Calculations on rock-salt YbSe (Fm-3m) with DFT-r2SCAN yield an elastic constant C33 of 151 GPa, an elastic constant C44 of 32.7 GPa and an elastic constant C66 of 32.7 GPa.